DFT results

Formula	System	Method	Remark	Result
antiperovskite InY₃C	(110) biaxial strain, ε = +2.4%	PET-OMat-S (machine-learned potential)	-	total energy per atom referenced to zero strain 14.71 meV/atom; mean in-plane stress (negative in compression) 3.981 GPa
ordered Cd₀.₂₅Mg₀.₇₅O	sheet	DFT (PBEsol)	doubtful	ionization potential 4.93 eV